DFT results

1. initially clean InP(110) with 6.1 adsorbed HCl molecules per nm², 1.47 nm² cell: r²SCAN+rVV10 (remark: a rebuilt layer, which a real surface needn't reach; from a provisional projection) mean ICOHP of the intact P–In back bonds before modification, for surface P bonded to 1 H of the added atoms -4.69 eV, average P-In back-bond ICOHP after surface modification (unbroken bonds, surface P with 1 added H) -4.48 eV
2. initially clean bixbyite In<sub>2</sub>O<sub>3</sub>(111) with 4.5 adsorbed H atoms per nm², 1.78 nm² cell: r²SCAN+rVV10 (remark: a rebuilt layer, which a real surface needn't reach; electrons probably enter the slab's conduction band, so it's sensitive to the cell and method; from a provisional projection) mean ICOHP of the intact O–In back bonds before modification, for surface O bonded to 1 H of the added atoms -4.15 eV, average O-In back-bond ICOHP after surface modification (unbroken bonds, surface O with 1 added H) -2.76 eV